Computed values

## ThCr2Si2-type Ru2BaAs2
PET-OMat-S (machine-learned potential) results
cell volume per atom: 22.0 Å^3/atom

## Zn6CuRh (space group Pmm2), neutral V(Cu) defect, 32 atoms/cell
HSE12s results
near-Fermi-level density of states (DOS, window half-width ≈ 0.4 eV): 0.256 states/eV per atom

## InAuPdY (space group F-43m)
vdW-DF3-opt2 results
calculated E_gap: 0.00 eV

## GaCoFe4(101) (space group P4/mmm), 10.8 Å thick
DFT (PBEsol) results
near-Fermi-level density of states (DOS, window half-width ≈ 0.2 eV): 0.831 states/eV per atom
spin polarisation in the vicinity of the Fermi level: -45.42 %
highest spin moment of any atom: 2.892 μB

## KBiSe2 (space group R3m), (11-20) surface, 8.4 Å film
BLYP results
remark: doubtful: it includes the strain energy of another functional's geometry
specific surface energy: 0.18 J m-2

## NiVBaAs2 (space group I-4m2), Co(Ni) defect, 1 in every 5 substituted
DFT (r2SCAN) results
lattice constant a: 4.007 Å
lattice constant c: 13.22 Å
avg. dopant–NN distance (4 neighbors): 2.430 Å
relative change in mean atomic volume: -0.036 %

## Nb2VCr21 (space group C2/m)
HSEsol results
remark: doubtful: it includes the strain energy of another functional's geometry
mixing energy relative to VCr7 and NbCr7 in the P4/mmm structure: 3.302 meV/atom

## NaAgZnSnS4 (space group I-4)
MS-PBEl results
cell volume per atom: 24.4 Å^3/atom

## MoW7 (space group R-3m)
hybrid DFT (HSE06) results
near-Fermi-level density of states (DOS, window half-width ≈ 0.4 eV): 0.368 states/eV per atom

## Ir2MoTi3 (space group Cmmm)
DFT (r2SCAN) results
cell volume per atom: 15.0 Å^3/atom

## Tl2Cu2HfS4 (space group C2/m), (010) surface, 3.7 Å film
PET-MAD-S 1.6 (machine-learned potential) results
specific surface energy: 0.37 J m-2

## Ti4Si2CN (space group P-3m1), neutral V(Ti) defect (next to 3 N), 32-atom supercell, referenced to the pure elements
r2SCAN+D3(BJ) results
remark: doubtful
energy of formation: 3.44 eV

## CuNiV2 (space group P4/mmm)
MACE-MPA-0 (machine-learned potential) results
heat of formation: -0.02 eV/atom

## TaTi3C4 (space group Pm-3m), Ge substituting for C (next to 2 Ta and 4 Ti), 1 in 16
DFT (LDA) results
near-Fermi-level density of states (DOS, window half-width ≈ 0.4 eV): 0.289 states/eV per atom

## Hf3Zr2N4 (space group C2/m)
SevenNet-l3i5 (machine-learned potential) results
heat of formation: -1.62 eV/atom

## A15 Cr, Na(Cr) defect (12-fold site), 1 in every 32 substituted
DFT (r2SCAN) results
lattice constant a: 4.533 Å
avg. dopant–NN distance (12 neighbors): 2.623 Å
relative change in mean atomic volume: 1.644 %